First-principles data

Crystal; Space group; Theory; E_form [eV per atom]
Ba2AgF7; #12; r2SCAN+rVV10; -3.04